We ran HSE on interstitial O near the a-HfO<sub>2</sub>/a-InGa<sub>3</sub>Zn<sub>2</sub>O<sub>8</sub> interface (position 0.0 Å into a-HfO<sub>2</sub> from interface 2, 2 O nearest neighbours at charge +2, 2 Hf + 1 In + 1 Zn nearest neighbours at charge -2) (remark: one site in one model; the defect moves or rebonds away from this site; its depth differs with its charge; this method missed its lab check) and found that its Fermi level above the amorphous InGa<sub>3</sub>Zn<sub>2</sub>O<sub>8</sub> VBM at which charge states +1 and 0 have equal formation energy is 1.03 eV, its (+1/0) charge transition level below the CBM of amorphous InGa<sub>3</sub>Zn<sub>2</sub>O<sub>8</sub> is 1.83 eV, its Fermi level above the amorphous HfO<sub>2</sub> VBM at which charge states +1 and 0 have equal formation energy is 0.97 eV and its (+1/0) charge transition level below the CBM of amorphous HfO<sub>2</sub> is 4.59 eV.
When the reaction Te (adatom) + Sb (top layer) → Te (top layer) + Sb (adatom) (an adatom's exchange into the top layer) on clean GaSb(110) surface (1.58 nm² supercell) is calculated with transition-state theory on rev-vdW-DF2//r²SCAN+rVV10 (remark: not checked against measurements), the log10 of the rate constant in s⁻¹ at 400 °C is 7.9, the log10 of the rate constant in s⁻¹ at 550 °C is 8.8 and the log10 of the rate constant in s⁻¹ at 700 °C is 9.4.
When ferroelectric Pca21-phase Hf<sub>0.5</sub>Zr<sub>0.5</sub>O<sub>2</sub> with uncompensated V_O (3.12% of O sites) ((111) thin film, in-plane biaxial strain 0%, one Hf<sub>16</sub>Zr<sub>16</sub>O<sub>62</sub> quasirandom supercell, homogeneous ferroelectric switching along the Pbcm path in which O²⁻ penetrates the cation planes) is calculated with GGA-PBEsol (remark: not checked against measurements), the barrier height for polarization switching is 136.6 meV per formula unit, the relative energy of the reversed state (initial state = 0, dopants not redistributed) is 1.5 meV per formula unit and the spontaneous polarization P<sub>s</sub> (half the switched charge along c) is 65.0 μC cm⁻².
We ran RPBE on rescaled r²SCAN geometries on an extra B atom in amorphous Ta4N5 (in one cell, at the highest saddle of the easiest endless path, with nearby atoms N 1.44, N 1.46, Ta 2.36, Ta 2.39, Ta 2.41, Ta 2.62, Ta 2.77 Å away, without zero-point energy) (remark: not checked against measurements; a most stable site has a host atom moved to another place, and a lower one may have been missed; the chain of hops may not join up in DFT; for H in metallic glasses such barriers are mostly above the measured ones; a learned potential made the glass) and found that its diffusion barrier is 3.01 eV.
We ran r²SCAN on an O atom (bonded to 1 In and 3 Zn; 2.80 Å from the defect) at interstitial H (charge -1; as H on metal; nearest metals Zn at 1.6 Å, In at 1.9 Å, Zn at 2.4 Å, Zn at 2.5 Å and Ga at 2.9 Å) in amorphous phase of In-Ga-Zn-O with 2:1:3 cation stoichiometry (remark: not checked against measurements; a learned potential made the glass; usually not the lowest form at this charge; without the cell's charged background, about 0.2 eV higher per unit of positive charge; with the core hole its sign may differ) and found that its initial-state chemical shift of the O 1s binding energy from its mean in the defect-free film is -0.72 eV and its O 1s binding energy shift in the initial-state approximation, relative to the same atom without the defect is -0.06 eV.
We ran r²SCAN+rVV10 on a Cl atom (bonded to Mo; Cl-Mo 2.29 Å) of intact adsorbed MoCl5 on (2×2) phase of fcc-site O on Ir(111) at 1/4 ML coverage (surface coverage 0.98 nm⁻²) (remark: may be in another magnetic state; at best metastable, as a reacted form is lower; a bond of the surface opens) and found that its Δz above the uppermost heavy atom of the adsorbate-free surface is 3.9 Å.
When the aqueous cleavage of the Si-Ge bond of Si(OH)2-Ge on an edge of a ten-atom cage cut from silicon and capped with H, as on a (100) face, with Si elsewhere (a cluster model of SiGe) by HF (3 further explicit waters, etchant at 1 mol/L, associative path) is calculated with ωB97M-V/C-PCM//B3LYP-D4 (remark: this method missed its lab check; ωB97M-V's barriers for Ge and SiGe are far above those from measured etch rates), the overall free-energy barrier ΔG‡ (25 °C, largest climb from the reactants or any earlier minimum) is 63.1 kJ mol⁻¹ and the log10 of the reaction rate per bond in 1/s from the Eyring equation at 25 °C with 1 M etchant is 1.7.
When the product complex of the gas-phase abstraction Ru(C2H5)Cp(CO)2 + O → Ru(CH3CH)Cp(CO)2 + OH (spin triplet) is calculated with PW6B95-D3(BJ)//ωB97X-D3(BJ) (remark: not checked against measurements), the ΔH(298 K) relative to separated reactants is -58.0 kJ mol⁻¹.
When the band of the Hf-O stretch of OH bonded to Hf (one mode per cell) at the reacting site before the step O-H* + Si(nPr)Cl3 → O-Si(nPr)Cl2* + HCl on hydroxylated m-HfO<sub>2</sub>(-111) with 2.3 terminal and 2.3 bridging OH groups per nm² (1.3 nm² surface cell) is calculated with GGA-PBEsol, the mean length of the bonds involved in the stretch is 2.049 Å.
When the reaction Si-H* + GeBr4 → Si-GeBr3* + HBr (ligand exchange on a hydrogen-ended surface) on dimerized silicon (100)-(2×1) with one Si–H bond per dimer atom (cell area 1.18 nm²) is calculated with RPBE//r²SCAN+rVV10 (remark: not checked against measurements), the binding energy of the reactant to the surface (negative if bound) is 0.37 eV, the reaction energy after byproduct desorption, relative to the separated reactants is 0.42 eV, the E(adsorbed products before desorption) − E(separated reactants) is 0.43 eV and the energy required to desorb the gaseous product is -0.01 eV.
When an O atom (neighbours Ga at 1.90 Å (which has 5 O), Zn at 1.99 Å (3 O), In at 2.20 Å (5 O), In at 2.22 Å (5 O); 2.56 Å from the defect) at interstitial H (charge -1; as H on metal; nearest metals Zn at 1.8 Å, In at 1.9 Å, Ga at 2.9 Å, Zn at 2.9 Å and In at 3.1 Å) in amorphous In-Ga-Zn oxide (In:Ga:Zn = 1:4:1) is calculated with LAK ΔSCF on r²SCAN geometries (remark: not checked against measurements; a learned potential made the glass; usually not the lowest form at this charge; without the cell's charged background, about 0.2 eV higher per unit of positive charge), the ΔE<sub>B</sub>(O 1s) with respect to the pristine-film O average is -0.71 eV.
When hydrogen in an interstitial position paired with tungsten incorporated on the hafnium sublattice in ordered Hf<sub>0.5</sub>Zr<sub>0.5</sub>O<sub>2</sub> in Pc (polar orthorhombic phase, Hf and Zr in alternate (001) planes, charge +1, spin 1, about C1 symmetry, nucleus: Zr with 7 O at 2.03 to 2.27 Å, 3.37 Å from the atom with the most spin) is calculated with PBEsol on HSE06 geometries (remark: not checked against measurements), the C<sub>Q</sub>(⁹¹Zr) is 21.9 MHz.
We ran DD-RSH-CAM on rhodium incorporated on the boron sublattice in zinc-blende boron phosphide (remark: not converged with the cell's size; unreliable, as a larger cell changes the relaxation energy greatly) and found that its reorganisation energy λ for electron capture by a centre of charge +1 is 0.34 eV and its ⟨ħω⟩ (e⁻ capture, initial q = +1) is 39 meV.
We ran HSE06-D3(BJ)//r²SCAN+rVV10 on the reaction Sn(OCH3)2* + F* + CH3OH(g) → Sn(OCH3)3* + HF(g) at a top Sn atom (originally bonded to 6 F) on (001) facet of SnF<sub>4</sub> (1.65 nm² supercell) (remark: not checked against measurements) and found that its ΔE of ligand uptake is 0.23 eV.
We ran ωB97X-D3(BJ) on the entrance-channel complex of the gas-phase TaHI<sub>4</sub> + BH<sub>3</sub> → TaH<sub>2</sub>I<sub>3</sub> + BH<sub>2</sub>I exchange reaction (calculated as a singlet) and found that its Mayer bond order of the extra hydrogen–boron bond connecting the two reactant fragments is 0.58 and its sum of Hirshfeld charges on the atoms of the first reactant is 0.07 e.
When the etch step *RuCl + *Cl → RuCl2(g) (the Ru is an adatom, and takes Cl from the terrace) on Ru(10-10) with 1.1 Cl per nm² on its terrace (0.92 nm² cell) is calculated with transition-state theory on rev-vdW-DF2//r²SCAN+rVV10 (remark: not checked against measurements; its electronic state is in doubt; r2SCAN+rVV10's magnetism here may be an artefact; the products lie above the transition state; the saddle may be that of another motion), the log10 of the rate constant for crossing the barrier (in s⁻¹) at 25 °C is 5.1, the log10 of the rate constant for crossing the barrier (in s⁻¹) at 250 °C is 8.4 and the log10 of the rate constant for crossing the barrier (in s⁻¹) at 600 °C is 10.1.